| compound | space group | method | mean spins with what they induce (Re) [μB] |
|---|---|---|---|
| Rb2ReBr2Cl4 | I4/mmm | r²SCAN+rVV10 | 3 |